First-principles data

[HSE06] monoclinic Y2ScInGa2N6 (Cm, monoclinic) (remark: doubtful: it includes the strain energy of another functional's geometry): energy relative to the composition-weighted average of Sc3InGa2N6 and Y3InGa2N6 in their Cm forms = 20.93 meV per atom